## CuHg2AlTe4 (space group Cm)
DFT (r2SCAN) results
remark: without LO-TO splitting
highest-frequency Γ mode without LO–TO splitting: 307 1/cm

## CuCNTe (space group P6_3mc)
DFT (r2SCAN) results
remark: without LO-TO splitting
highest-frequency Γ mode without LO–TO splitting: 2210 1/cm